DFT (PBE) gives Cu3TaSe2S2 [Cmm2] a Cu3TaS4–Cu3TaSe4 mixing energy (P-43m endmembers as reference) of -3.059 meV atom⁻¹.